a-InGaZnO4 with OH coverage of 6.9 nm⁻², surface O atom (bonded to H and In; accepting an H bond from F; 0.2 Å above the adsorbate-free surface's top heavy atom) beside intact adsorbed HF, coverage = 0.86/nm2 | r²SCAN+rVV10 (remark: one small patch, and a learned potential made the glass; the surface is metastable, as it has a lower form; at best metastable, as a reacted form is lower; a bond of the surface opens) | bond length O-H 0.97 Å | bond length O-In 2.09 Å | hydrogen-bond length from H to its acceptor (accepted from F) 1.30 Å
bare Si(100) p(2×2) surface with tilted dimers, O atom (bonded to H and C) of intact adsorbed phenol, coverage = 0.85/nm2 | r²SCAN+rVV10 | bond length O-H 0.97 Å | bond length O-C 1.36 Å | height above the adsorbate-free surface's top heavy atom 2.3 Å
hydroxyl-covered wurtzite-type ZnO(0001) bearing 5.6 bridge-bonded OH groups per square nanometer, surface O atom (bonded to H and Zn, and to Sn of the adsorbate; donating an H bond to O; 0.6 Å above the adsorbate-free surface's top heavy atom) beside the adsorbed product of the step O-H* + Sn(iPr)(NMe2)3 → O-Sn(iPr)(NMe2)2* + HNMe2, coverage = 0.92/nm2 | r²SCAN+rVV10 (remark: the slab has an unscreened polarization field; the product may have lower forms) | bond length O-H 0.98 Å | bond length O-Zn 2.04 Å | bond length O-Sn (to the adsorbate) 2.10 Å | hydrogen-bond length from H to its acceptor (donated to O) 1.97 Å
OH-terminated α-cristobalite SiO2(101) bearing 4.9 single Si–OH groups per square nanometer, O atom (in FeHO; bonded to H and Fe; accepting an H bond from O) of the adsorbed product of the step O-Fe(C5H5)* + H2O → O-Fe(OH)* + CpH (earlier: FeCp2 binds at O-H and loses Cp as CpH), coverage = 0.61/nm2 | r²SCAN+rVV10 (remark: the product may have lower forms) | bond length O-H 0.96 Å | bond length O-Fe 1.83 Å | hydrogen-bond length from H to its acceptor (accepted from O) 1.61 Å | height above the adsorbate-free surface's top heavy atom 1.5 Å